Computed values

Ti₂W₃N₅ [P6̄m2, no. 187] by PET-MAD-S 1.6 (machine-learned potential) => mean atomic volume 9.9 Å³ per atom
ordered In₀.₇₅Ga₀.₂₅Te₀.₂₅S₀.₇₅ [Pm, no. 6], biaxially strained by +0.5% in the (001) plane by r2SCAN meta-GGA => mean atomic volume 26.4 Å³ per atom
Y₂ZrN₃ [P3̄m1, no. 164], under 8 GPa by r2SCAN meta-GGA => lowest ω_opt(Γ) (< 0 if imaginary) 142.1 cm^-1
ordered Cs₀.₅Rb₀.₅Au [P4/mmm, no. 123] by GGA-PBEsol => C13 12.62 GPa, C33 21.26 GPa, C44 11.17 GPa, isotropic Poisson ratio (VRH) 0.279, longitudinal sound speed in the polycrystalline material 1.895 km/s, transverse acoustic velocity vT in polycrystalline form 1.050 km/s